PBEsol at r2SCAN's lattice run on C [Fd-3m], silicon-carbon pair (Si_C–C_i), charge -2, Cs symmetry, local vibrational mode: the 2nd highest of 2 finished: harmonic frequency = 1629 1/cm